Calculated properties

Co3FeNi2 (space group P3m1) | r²SCAN | magnetic moment per atom 1.58 μB/atom
AuNi5 (space group C2/m), at 16 GPa | HSEsol | magnetic moment per atom 0.74 μB/atom
Fe3GeO4 (space group I-42m), on the lattice of Cu3GeO4 | r²SCAN | magnetic moment per atom 1.30 μB/atom
Pd4NiCoSn2 (space group Pmmm) | GGA-PBEsol | magnetic moment per atom 0.15 μB/atom
ordered MoZrS2.5Te1.5 (space group #156), keeping the Mo2W2S5Te3 lattice | GGA-PBEsol | magnetic moment per atom 0.00 μB/atom
MnPt2Li (space group #225) | MS-B86bl (remark: not the ground state) | magnetic moment per atom 1.11 μB/atom
Fe2Ni7 (space group P-62m), -2.4% biaxial strain in the (10-10) plane | GGA-PBEsol | magnetic moment per atom 1.03 μB/atom
CrAu2Ni (space group I-4m2), -3.6% uniaxial strain along [110], other dimensions held | r²SCAN | magnetic moment per atom 0.00 μB/atom
URuIn5 (space group P4/mmm) | LDA (VWN) (remark: not the ground state) | magnetic moment per atom 0.31 μB/atom
Fe5CoRh2 (space group #139), biaxially strained by -0.75% in the (001) plane | rMS-RPBEl | magnetic moment per atom 2.29 μB/atom
La2FeIr4Sn3 (space group P-4m2), on the lattice of La2FeIr4Ge3 | GGA-PBEsol | magnetic moment per atom 0.23 μB/atom
CuFe2Se4 (space group C2/m) | r²SCAN | magnetic moment per atom 0.79 μB/atom
Ti3GeO (space group Pm-3m) | DFT-LDA | magnetic moment per atom 0.00 μB/atom
TiMoCo3Pt3 (space group #115), -2.25% (001) biaxial strain, out-of-plane dimension fixed | GGA-PBEsol | magnetic moment per atom 0.32 μB/atom
Pd4Mn5 (space group Immm) | r²SCAN (remark: not the ground state; doubtful: it relaxed to a cell whose proportions differ from the given one's by over 8%) | magnetic moment per atom 2.41 μB/atom
Co2FePtNi4Pd4 (space group P1) | GGA-PBEsol | magnetic moment per atom 0.94 μB/atom